First-principles data

diamond (C), substitutional Fe impurity (Fe<sub>C</sub>), charge +1, spin 1/2, about D2d symmetry, nucleus: Fe with 4 C at 1.75 Å, part of the defect and with the most spin / PBEsol on HSE06 geometries (remark: transition-metal guests' couplings missed their lab check; not a gapped ground state in this method; the orbital term is left out, and may be large) / isotropic component of the ⁵⁷Fe A tensor -4.34 MHz / ⁵⁷Fe dipolar hyperfine parameter A<sub>dip</sub> (A∥ = A<sub>iso</sub> + 2A_dip) 3.95 MHz
rutile GeO<sub>2</sub>, Fe at the Ge position (Fe<sub>Ge</sub>), charge 0, spin 1, about D2h symmetry, nucleus: Fe with 6 O at 1.87 to 1.88 Å, part of the defect and with the most spin / r2SCAN on HSE06 geometries (remark: transition-metal guests' couplings missed their lab check; the orbital term is left out, and may be large) / isotropic component of the ⁵⁷Fe A tensor -13.6 MHz / ⁵⁷Fe dipolar hyperfine parameter A<sub>dip</sub> (A∥ = A<sub>iso</sub> + 2A_dip) 10.2 MHz